Q: What does r2SCAN give for V_O + H near the interface of a-Al2O3 on a-InGaZn4O7 (0.7 Å from interface 1 on the amorphous Al2O3 side) (remark: one site in one model; the passivant doesn't stay bonded at the defect; its depth differs with its charge; this method missed its lab check)?
A: The O-H bond length, charge state +3 is 0.982 angstrom, the harmonic O-H stretch frequency at charge +3 is 3445 cm-1, the anharmonic O-H stretch wavenumber, charge state +3 is 3208 cm-1, the harmonic O-D bond-stretching wavenumber, charge state q = +3 is 2508 cm-1 and the anharmonic O-D stretch wavenumber at charge state +3 is 2383 cm-1.

Q: What does r2SCAN give for defect complex V_O + 2 H near the heterointerface of an amorphous HfO2 film on amorphous InGa3Zn2O8 (2.5 Å from interface 1 on the amorphous InGa3Zn2O8 side) (remark: one site in one model; the passivant doesn't stay bonded at the defect; this method missed its lab check)?
A: The O-H bond length, charge state +4 is 0.980 angstrom, the harmonic O-H stretch frequency at charge +4 is 3394 cm-1, the anharmonic O-H stretch wavenumber, charge state +4 is 3094 cm-1, the harmonic O-D bond-stretching wavenumber, charge state q = +4 is 2471 cm-1 and the anharmonic O-D stretch wavenumber at charge state +4 is 2314 cm-1.